First-principles data

crystal, case, theory, remark, result
"Hf(OtBu)4 adsorbed on 4H-SiC(0001), with one OH on each top Si atom", "coverage 0.56 per nm², intact", r2SCAN+rVV10, an idealized termination, shortest nonbonded distance from adsorbate H to surface H 2.15 Å
"RuCp2 adsorbed on Si(111), with one CH3 on each top Si atom", "coverage 0.87 per nm², intact", r2SCAN+rVV10, -, shortest nonbonded distance from adsorbate H to surface H 2.25 Å
"bis(N,N'-diisopropylacetamidinato)manganese adsorbed on hydroxylated α-Al2O3(0001), with 15.3 bridging OH per nm²", "coverage 0.73 per nm², intact", r2SCAN+rVV10, -, shortest nonbonded distance from adsorbate H to surface H 1.90 Å; largest change in Mn-N bond length on adsorption 0.033 Å
"SiMe3F adsorbed on TiN(111), with a full layer of NH in the places of the next N", "coverage 1.08 per nm², intact", r2SCAN+rVV10, an idealized termination, shortest nonbonded distance from adsorbate H to surface H 2.10 Å